Calculated properties

Within r2SCAN+rVV10, Sn-119 Mossbauer data on BiSnSr (Cm) is found to have a mean isomer shift δ with respect to CaSnO3 or SnO2 of 2.30 mm/s. CoBa2LiH6 (P-3m1) was studied in r²SCAN, where its average QTAIM charge of Li equals 0.85 e, its average QTAIM charge of Ba equals 1.36 e, its average QTAIM charge of Co equals 0.33 e and its average QTAIM charge of H equals -0.65 e. Within r2SCAN+rVV10, ordered BaSb0.5As0.5 (Cm) is found to have a G of 18.0 GPa, a tensile modulus of 45.9 GPa, a Poisson ratio of 0.28, a crystal density of 5.39 g/cm³, a hydrostatic bulk modulus of 34.2 GPa and an elastic anisotropy index Aᵁ of 1.0. Mo2Eu2O7 (R-3m) was studied in r2SCAN+U, where its average QTAIM charge of Eu equals 2.00 e, its average QTAIM charge of Mo equals 2.47 e and its average QTAIM charge of O equals -1.28 e. TlAuBr2 (C2/m) was studied in r2SCAN+rVV10, where its volume equals 29.8 Å3/atom. MgBaP2O7 (P21/c) was studied in r²SCAN, where its C46 equals 3.3 GPa. Within r2SCAN+rVV10 shifted to the HSE06 gap, In5La3S12 (Ia-3d) is found to have a zero-frequency electronic refractive index of 2.48, a high-frequency relative permittivity of 6.13, a refractive index at a wavelength of 589 nm of 2.65, an optical absorption edge at 1 μm⁻¹ (direct transitions only) of 2.64 eV, a calculated optical absorption onset relative to Eg of 0.13 eV and an optical absorption edge at 10 μm⁻¹ (direct transitions only) of 3.36 eV. Within r²SCAN, Ag3Zn4 (I4/mmm) is found to have an average QTAIM charge of Ag of -0.16 e and an average QTAIM charge of Zn of 0.12 e.